Computed values

Task: estimate the r2SCAN result for the (100) surface of CaCo2P2 (space group I4/mmm) (7.6 Å film).
Answer: net magnetic moment μ 0.0 μ_B/atom

Task: estimate the r2SCAN result for a neutral Hf-on-Ti antisite defect (Hf_{Ti}) (site 1 of 3) in IrTi3Hf4Si8 (space group Pm) (32-atom host supercell).
Answer: density of electronic states g(E) within roughly 0.4 eV on either side of the Fermi level 0.400 states/eV per atom